Computed values

## WReS2Se2 [P3m1]
PBE+D3(BJ) results
cell length a: 3.182 Å
c: 12.48 Å
calculated density: 8.982 g/cm3
nearest-neighbor distance averaged over all atoms: 2.441 Å